{"formula": "β-GeSe2", "sg": "P21/c", "xc": "r2SCAN+rVV10", "total magnetic moment per atom [μB/atom]": 0.0}
{"formula": "HfO6SrTe", "sg": "P312, #149", "xc": "r2SCAN", "total magnetic moment per atom [μB/atom]": 0.0}
{"formula": "LiSb4Te7", "sg": "P-3m1", "xc": "optB86b-vdW", "total magnetic moment per atom [μB/atom]": 0.0}
{"formula": "RbAg2AsS4", "sg": "I222", "xc": "r2SCANh", "total magnetic moment per atom [μB/atom]": 0.0}
{"formula": "NbS8TaW2", "sg": "Pmm2, #25", "xc": "HSE06", "total magnetic moment per atom [μB/atom]": 0.0}
{"formula": "Li2In2SiS6", "sg": "Cc", "xc": "r2SCAN", "total magnetic moment per atom [μB/atom]": 0.0}
{"formula": "skutterudite Sn3Ir2Te3", "sg": "R-3", "xc": "r2SCAN", "total magnetic moment per atom [μB/atom]": 0.0}
{"formula": "AuSe2Sn3", "sg": "I4/mmm, #139", "xc": "r2SCAN+rVV10", "total magnetic moment per atom [μB/atom]": 0.0}